crystal & case & method & remark & result \\
\hline
Σ5 (310) symmetric tilt grain boundary about [001] in f.c.c. Cu & stretched perpendicular to the GB plane at 0 K, in-plane lattice parameters fixed, bicrystal of 40 sites, 3.6 Å minimum width, GBs 12 Å apart, energy cutoff of 450 eV, strain measured from the undoped bicrystal length, tension taken as positive & DFT-r2SCAN & not fully relaxed & normal stress at 21% strain 11.5 GPa; normal stress at 24% strain 10.8 GPa \\
ideal, defect-free fcc Ir & 0 K tensile loading normal to (112), laterally clamped and unsheared, slip excluded by the minimal cell, tension-positive convention & DFT-r2SCAN & - & normal stress at 18% strain 50.7 GPa; normal stress at 18.75% strain 50.6 GPa; normal stress at 19.5% strain 50.5 GPa; normal stress at 21% strain 49.9 GPa; normal stress at 24% strain 48.2 GPa; normal stress at 27% strain 46.0 GPa \\
the Σ5 (310)[001] symmetric tilt grain boundary in fcc Ag & pulled along its normal at 0 K with the lateral lattice held, 40-site bicrystal 4.1 Å across at its narrowest with boundaries 13 Å apart, 450 eV cutoff, strain counted from the clean bicrystal's length, tension positive & RPBE & not fully relaxed & normal stress at 18% strain 4.1 GPa; normal stress at 21% strain 4.1 GPa \\
fcc Al bicrystal with substitutional Hg at its Σ5 (210)[001] symmetric tilt boundary & GB coverage of one Hg atom per 0.18 nm², uniaxial strain along the GB normal at 0 K with no lateral strain, 32-site bicrystal supercell, shortest dimension 4.0 Å, 15 Å between GBs, zero strain at the solute-free bicrystal length, positive in tension & DFT-r2SCAN & not fully relaxed & normal stress at 15% strain 3.7 GPa; normal stress at 18% strain 2.8 GPa \\
interstitial O at the Σ5 (310)[001] symmetric tilt grain boundary in bcc Mo & GB coverage of one O atom per 0.31 nm², uniaxial strain along the GB normal at 0 K with no lateral strain, 52-site bicrystal supercell, shortest dimension 5.2 Å, 13 Å between GBs, zero strain at the solute-free bicrystal length, positive in tension & RPBE & - & normal stress at 0% strain -3.4 GPa; normal stress at 3% strain 7.5 GPa; normal stress at 6% strain 13.8 GPa; normal stress at 9% strain 16.9 GPa; normal stress at 12% strain 20.9 GPa; normal stress at 13.5% strain 22.2 GPa \\